According to DFT (PBE), Cu4SiCO6 in C2, #5 has a D_calc of 3.691 g/cm³, a mean distance to the closest neighbouring atom of 1.606 angstrom, an a-axis lattice constant of 5.916 angstrom, a b-axis length of 11.33 angstrom, a c lattice constant of 5.802 angstrom and a β angle of the conventional unit cell of 115.4 °.